Computed values

Crystal, Space group, Functional, Result
ScHfO, P4/nmm, PBEsol, "in-plane ρλ product 15.21 10⁻¹⁶ Ω m²; ρλ figure of merit for c-axis transport 10.30 10⁻¹⁶ Ω m²; VRH Poisson's ratio 0.267; speed of sound (longitudinal, polycrystalline) 5.318 km s⁻¹; vt (polycrystal) 2.998 km s⁻¹; Debye temperature derived from elastic moduli 407.2 K"
SrMgPdGe₂, I4̄m2, PBEsol, "in-plane ρλ product 18.13 10⁻¹⁶ Ω m²; ρλ figure of merit for c-axis transport 19.27 10⁻¹⁶ Ω m²; VRH Poisson's ratio 0.254; speed of sound (longitudinal, polycrystalline) 4.673 km s⁻¹; vt (polycrystal) 2.685 km s⁻¹; Debye temperature derived from elastic moduli 325.4 K"
YCuZnAl2, I4mm, PBEsol, "in-plane ρλ product 11.69 10⁻¹⁶ Ω m²; ρλ figure of merit for c-axis transport 12.26 10⁻¹⁶ Ω m²; VRH Poisson's ratio 0.268; speed of sound (longitudinal, polycrystalline) 5.655 km s⁻¹; vt (polycrystal) 3.185 km s⁻¹; Debye temperature derived from elastic moduli 407.7 K"
IrPt, R3̄m, TM, in-plane ρλ product 4.420 10⁻¹⁶ Ω m²; ρλ figure of merit for c-axis transport 3.937 10⁻¹⁶ Ω m²